First-principles data

ZrSHBr, neutral V$_{Br}$ center in a sheet, periodic cell with 48 atoms by DFT-LDA → M$_{tot}$ per cell 1 Bohr magnetons, maximum local spin moment 0.264 Bohr magnetons
tetragonal K$_3$OBr (P4/mbm), neutral V$_{K}$ center (10-fold site), periodic cell with 30 atoms by optPBE-vdW → M$_{tot}$ per cell 1 Bohr magnetons, maximum local spin moment 0.206 Bohr magnetons
CoSb2O6 (P-31m), neutral Sb vacancy, 27-atom cell by WC (remark: not the ground state; doubtful: the moment doesn't fit the electron count, so bands are partly filled on this k-mesh) → M$_{tot}$ per cell 10.44 Bohr magnetons, maximum local spin moment 2.285 Bohr magnetons
tetragonal Al$_3$InP$_2$As$_2$ (P$\bar{4}$m2), Si$_{Al}$ center (next to 2 As and 2 P), on 1 of 12 sublattice sites by optB86b-vdW (remark: doubtful) → M$_{tot}$ per cell 0.357 Bohr magnetons, maximum local spin moment 0.039 Bohr magnetons
rhombohedral MnCsCl$_3$ (R3m), In$_{Mn}$ center (site 2 of 3), on 1 of 6 sublattice sites by GGA-PBEsol (remark: doubtful: the moment doesn't fit the electron count, so bands are partly filled on this k-mesh) → M$_{tot}$ per cell 5.78 Bohr magnetons, maximum local spin moment 4.371 Bohr magnetons
triclinic NbBiO$_4$, Gd$_{Bi}$ center (6-fold site), on 1 of 4 sublattice sites by GGA-PBEsol → M$_{tot}$ per cell 7 Bohr magnetons, maximum local spin moment 6.849 Bohr magnetons
monoclinic In$_2$Sc$_3$YN$_6$ (C2), neutral V$_{Sc}$ center (site 2 of 3), periodic cell with 36 atoms by r²SCAN → M$_{tot}$ per cell 2.999 Bohr magnetons, maximum local spin moment 0.456 Bohr magnetons
černýite (SnCdCu$_2$S$_4$), Mn$_{Sn}$ center, on 1 of 4 sublattice sites by GGA-PBEsol → M$_{tot}$ per cell 3 Bohr magnetons, maximum local spin moment 3.125 Bohr magnetons
rhombohedral AlCdSbTe (R3m), Bi$_{Te}$ center, on 1 of 7 sublattice sites by DFT-LDA (remark: doubtful) → M$_{tot}$ per cell 0.000 Bohr magnetons, maximum local spin moment 0.000 Bohr magnetons
orthorhombic GaSc$_5$N$_6$ (Pmmm), neutral V$_{Sc}$ center (site 2 of 3), periodic cell with 48 atoms by r2SCAN-L (remark: doubtful: the moment doesn't fit the electron count, so bands are partly filled on this k-mesh) → M$_{tot}$ per cell 1.139 Bohr magnetons, maximum local spin moment 0.152 Bohr magnetons
Al6As5Sb (P3m1), neutral As vacancy (site 2 of 5), 48-atom cell by revTPSS (remark: doubtful: the moment doesn't fit the electron count, so bands are partly filled on this k-mesh) → M$_{tot}$ per cell 0.772 Bohr magnetons, maximum local spin moment 0.041 Bohr magnetons
FeRh2Co (I-4m2), neutral Co vacancy, 32-atom cell by GGA-PBEsol (remark: doubtful) → M$_{tot}$ per cell 30.89 Bohr magnetons
Al<sub>2</sub>B<sub>5</sub>N<sub>7</sub> (R3m), substitutional zinc impurity at the boron site (site 2 of 5), with 5% zinc by TASK → M$_{tot}$ per cell 1.017 Bohr magnetons, maximum local spin moment 0.219 Bohr magnetons
tetragonal AlNaH$_4$ (I4$_1$/a), neutral V$_{Na}$ center, periodic cell with 60 atoms by r²SCAN → M$_{tot}$ per cell 1 Bohr magnetons, maximum local spin moment 0.058 Bohr magnetons
rhombohedral V$_2$ZnO$_4$ (R3m), neutral Vac$_{O}$ center (site 4 of 4), periodic cell with 28 atoms by r²SCAN → M$_{tot}$ per cell 16 Bohr magnetons, maximum local spin moment 1.660 Bohr magnetons
monoclinic AlGa$_3$In$_2$P$_6$ (Pm), Pb$_{Ga}$ center (site 2 of 3), on 1 of 6 sublattice sites by PBEsol+D3 (remark: doubtful) → M$_{tot}$ per cell 0.036 Bohr magnetons, maximum local spin moment 0.004 Bohr magnetons
double perovskite ReCoBa$_2$O$_6$, Cd$_{Co}$ center, on 1 of 4 sublattice sites by PBEsol+U (remark: not the ground state) → M$_{tot}$ per cell 7 Bohr magnetons, maximum local spin moment 2.277 Bohr magnetons
CdIn2O4 (I41/amd), Ag substituting for Cd, 1 in 4 by Hartree-Fock → M$_{tot}$ per cell 1 Bohr magnetons
tetragonal TaCo$_2$LaBa$_2$O$_8$ (P4/mmm), neutral V$_{O}$ center (next to 1 Ta), periodic cell with 28 atoms by HSE → M$_{tot}$ per cell 9.809 Bohr magnetons, maximum local spin moment 2.614 Bohr magnetons
cubic V$_2$HfO$_7$ (Pa$\bar{3}$), Ge$_{V}$ center, on 1 of 8 sublattice sites by r2SCAN+rVV10 → M$_{tot}$ per cell 1 Bohr magnetons, maximum local spin moment 0.117 Bohr magnetons
triclinic Ti$_2$HfO$_6$ (P1), neutral V$_{O}$ center (site 1 of 6), periodic cell with 36 atoms by TASK → M$_{tot}$ per cell 2 Bohr magnetons, maximum local spin moment 0.779 Bohr magnetons
Engel's salt (KMgH$_9$C$_2$O$_{10}$), neutral V$_{H}$ center (site 1 of 5), periodic cell with 46 atoms by r2SCAN+D3(BJ)-ATM → M$_{tot}$ per cell 1 Bohr magnetons, maximum local spin moment 0.282 Bohr magnetons
trigonal TiLi$_2$F$_6$ (P$\bar{3}$1m), neutral V$_{F}$ center, periodic cell with 27 atoms by r²SCAN → M$_{tot}$ per cell 1 Bohr magnetons, maximum local spin moment 0.474 Bohr magnetons
trigonal Ga$_3$Sr$_3$Si$_2$SbO$_{14}$ (P321), Cd$_{Ga}$ center, 16.7% Cd doping by r2SCAN+D4 → M$_{tot}$ per cell 1 Bohr magnetons, maximum local spin moment 0.222 Bohr magnetons
orthorhombic WCa$_2$SrN$_4$ (Pmn2$_1$), Ag$_{Sr}$ center, on 1 of 4 sublattice sites by r2SCAN+D3(BJ) → M$_{tot}$ per cell 1 Bohr magnetons, maximum local spin moment 0.215 Bohr magnetons
tetragonal Ga$_2$S$_2$Te (I4$_1$md), Be$_{Ga}$ center, on 1 of 16 sublattice sites by r2SCAN+D3(BJ) → M$_{tot}$ per cell 1 Bohr magnetons, maximum local spin moment 0.377 Bohr magnetons
orthorhombic Mg$_2$CaS$_3$ (Immm), neutral V$_{Ca}$ center, periodic cell with 30 atoms by r2SCAN+rVV10 (remark: doubtful: the moment doesn't fit the electron count, so bands are partly filled on this k-mesh) → M$_{tot}$ per cell 1.363 Bohr magnetons, maximum local spin moment 0.150 Bohr magnetons
glaserite-type Ru$_2$NaRb$_3$O$_8$, N$_{O}$ center (2-fold site), on 1 of 24 sublattice sites by r²SCAN → M$_{tot}$ per cell 11 Bohr magnetons, maximum local spin moment 1.099 Bohr magnetons
NaICl2 (R-3m), Te substituting for I, 1 in 7 by r2SCAN+SOC → M$_{tot}$ per cell 1.015 Bohr magnetons, maximum local spin moment 0.458 Bohr magnetons, maximum absolute local orbital moment 0.389 Bohr magnetons
NaLiH2S2 (C2), As substituting for S, 1 in 8 by r2SCAN+rVV10 → M$_{tot}$ per cell 1 Bohr magnetons
orthorhombic Ga$_7$BAs$_4$Sb$_4$ (Amm2), Fe$_{Ga}$ center (site 3 of 5), on 1 of 14 sublattice sites by r²SCAN (remark: doubtful: the moment doesn't fit the electron count, so bands are partly filled on this k-mesh) → M$_{tot}$ per cell 3.593 Bohr magnetons, maximum local spin moment 3.203 Bohr magnetons
rhombohedral Ni$_9$CeMg$_2$ (R$\bar{3}$m), Fe$_{Ni}$ center (site 1 of 3), on 1 of 36 sublattice sites by r²SCAN (remark: doubtful) → M$_{tot}$ per cell 12.71 Bohr magnetons